Simulation summary

According to r²SCAN, LiFe3Rh4 intermetallic in Im-3m has a G-modulus of 97 GPa and an E of 249 GPa. According to r²SCAN, GaAlP2 in Pna21 has a density of 3.22 g cm⁻³, an E_compound − E_competing phases of 11 meV atom⁻¹ and an energy of cohesion of 3.92 eV per atom. At the r²SCAN level, Y2CoCuGa2 intermetallic in Pmc2_1 shows a G-modulus of 44 GPa and an E of 111 GPa. At the r2SCAN+rVV10 level, Ta2NbO12P2F in P2_1/c shows a V/N of 14.3 A^3/atom. At the HSE06 level, AlLi13Si2Te4 in P-4m2 shows a calculated smallest direct gap of 0.97 eV and a calculated fundamental gap including spin–orbit effects of 0.86 eV. At the r2SCAN+rVV10 level, Cd3Se2S in Immm shows a V/N of 21.7 A^3/atom. According to r²SCAN, the (211) face of lanthanum scandium gallium oxide (La2ScGaO6) in P2_1/c has an ionization potential (IP) of 6.12 eV. Experiment gives MgWO4 (wolframite, P2/c) a band gap of 4.06 eV (direct, optical absorption). At the HSE06 level, magnesium tungsten oxide (MgWO4) in P-43m shows a calculated band gap of 6.16 eV. According to r²SCAN, Ni11Ir24In intermetallic in Pmmm has a V/N of 13.3 A^3/atom. At the r²SCAN level, lithium hafnium nitride (Li2HfN2) in P6_3mc shows a density of 7.27 g cm⁻³ and an energy of cohesion of 5.14 eV per atom. At the r²SCAN level, A15 NiV3 shows a net magnetization of 0.00 Bohr magnetons per atom. According to a learned potential, on a structure that the potential relaxed and DFT didn't, Ti2Na2CO2 in R-3m has a V_MLIP (MLIP-relaxed geometry, not DFT-relaxed) of 12.65 A^3/atom, a MLIP formation energy (MLIP-relaxed structure, no DFT relaxation) of -1.785 eV per atom and an energy relative to competing phases from a machine-learning potential, on a geometry optimized with the potential but not with DFT of 62 meV atom⁻¹.